Q: What does r2SCAN meta-GGA give for Co$_{2}$NiGaN (No. 123)?
A: The magnetization is 0.48 T and the spin polarization at the Fermi level is -51 %.

Q: What does r2SCAN meta-GGA give for Y$_{8}$RuGa$_{2}$ (No. 12)?
A: The magnetization is 0.049 T and the spin polarization at the Fermi level is 14 %.